Simulation summary

* monoclinic HfO₂ [P2₁/c, No. 14], Mg substitutional on Hf, defect charge +1, spin magnetic moment 1 μ_B: HSE06 distance from Mg to O (the 7th nearest O) 2.43 Å, stretching force constant between Mg and O (the 7th nearest O) 0.1 eV/Å²